DFT results

Formula  Case  Theory  Remark  Result
amorphous Ga-Zn-O with Ga:Zn = 2:1  O atom (bonded to 3 Ga; 3.11 Å from the defect) at an O vacancy (charge 0; the missing O was bonded to 2 Ga and 2 Zn; nearest metals Zn at 2.1 Å, Ga at 2.2 Å, Ga at 2.2 Å, Zn at 2.3 Å and Ga at 3.5 Å)  LAK on r²SCAN geometries  such values missed their lab check; a learned potential made the glass; the sign means little, as η is near 1  quadrupole coupling C_Q of ¹⁷O 3.77 MHz
amorphous multicomponent oxide with In, Ga and Zn cations in a mole ratio of 3:1:1  O atom (bonded to 2 In, 1 Ga and 1 Zn; 3.18 Å from the defect) at an O vacancy holding two H (charge +2; as one H on metal and a hydroxyl; the missing O was bonded to 1 In and 2 Ga; nearest metals Ga at 1.9 Å, Ga at 2.2 Å, In at 2.8 Å, In at 3.4 Å and In at 3.5 Å)  HSE06 on r²SCAN geometries  such values missed their lab check; a learned potential made the glass  quadrupole coupling C_Q of ¹⁷O 3.45 MHz
amorphous Ga-Zn-O with Ga:Zn = 1:5  O atom (bonded to 4 Zn at 1.91 to 1.99 Å), no defects, quench #5  DFT-r2SCAN  such values missed their lab check; a learned potential made the glass  quadrupole coupling C_Q of ¹⁷O -2.56 MHz; field-gradient asymmetry η 0.82
amorphous In-Ga-O with In:Ga = 2:1  O atom (bonded to 1 In and 2 Ga; 3.30 Å from the defect) at an O vacancy with one H 2.6 Å away (charge -1; as H on metal; the missing O was bonded to 2 In and 1 Ga; the metals nearest to the vacant site are In at 1.4 Å, In at 1.9 Å, Ga at 2.2 Å, In at 3.4 Å and In at 3.4 Å)  LAK on r²SCAN geometries  such values missed their lab check; a learned potential made the glass; metals trap two of the electrons, and in HSE06 such forms are almost never as stable as charge +1  quadrupole coupling C_Q of ¹⁷O 4.94 MHz